Calculations on ordered BaFe2As0.5P1.5 [#38] with r²SCAN yield a Ba 5p PDOS per atom integrated over occupied states of 6.0, an occupied Ba 5p band centre relative to EF of -13.98 eV, a Fe 3d PDOS per atom integrated over occupied states of 6.7, an occupied Fe 3d band centre relative to EF of -2.83 eV, an As 4s PDOS per atom integrated over occupied states of 1.7 and an occupied As 4s band centre relative to EF of -11.35 eV. With r²SCAN, we obtain for Zr5FeSb2 [#140] a ρ × λ (worst axis) of 34.8 ×10⁻¹⁶ Ω m² and a transport spin polarization Pt of -23 %. With r²SCAN, we obtain for Ag4ZnIn [#123] a ρ × λ (worst axis) of 11.1 ×10⁻¹⁶ Ω m². With r²SCAN+rVV10, we obtain for AcPaHfS6 [P-31c] a Vzz(Ac) of 0.99 ×10²¹ V/m², an EFG asymmetry parameter η at the Ac site of 0.00, a Vzz(Pa) of 0.91 ×10²¹ V/m², an EFG asymmetry parameter η at the Pa site of 0.00, a Vzz(Hf) of -4.61 ×10²¹ V/m² and an EFG asymmetry parameter η at the Hf site of 0.00. Calculations on CaMnFeAs2 [#119] with HSE yield a computed direct gap Eg^dir of 0.56 eV. With r²SCAN+rVV10, we obtain for RuBrCl3 [C2/m] a dNN(Ru–Cl) of 2.26 Å and a dNN(Ru–Br) of 2.50 Å. With r²SCAN+rVV10, we obtain for ordered MoSe1.5S0.5 [#187] a mean Bader charge on molybdenum atoms of 1.12 e, a mean Bader charge on selenium atoms of -0.52 e and a mean Bader charge on sulfur atoms of -0.68 e. Calculations on Co2InSnO6 [#146] with r²SCAN+U yield a magnetization of 0.32 T. With r²SCAN, we obtain for Pr3OsO7 [#63] a Néel temperature excluding 4f moments of 50 K, a MFA critical temperature neglecting the 4f magnetic moments of 211 K and a paramagnetic Curie temperature θp with 4f moments omitted of -195 K. Calculations on CdHfSiO5 [#15] with HSE yield a computed direct gap Eg^dir of 4.69 eV, a computed E_gap with SO coupling of 4.62 eV and a computed smallest same-k valence-to-conduction gap with SOC of 4.68 eV. Calculations on K2Ga4O7 [P-31m] with r²SCAN yield a K 3p PDOS per atom integrated over occupied states of 5.9, a centre of gravity of the occupied K 3p states with respect to the top of the valence band of -12.03 eV, a Ga 4s PDOS per atom integrated over occupied states of 0.5, a centre of gravity of the occupied Ga 4s states with respect to the top of the valence band of -5.15 eV, a Ga 4p PDOS per atom integrated over occupied states of 0.8 and a centre of gravity of the occupied Ga 4p states with respect to the top of the valence band of -2.95 eV. With HSE, we obtain for K2NaPaBr8 [#10] a computed direct gap Eg^dir of 2.24 eV, a computed E_gap with SO coupling of 2.00 eV and a computed smallest same-k valence-to-conduction gap with SOC of 2.02 eV.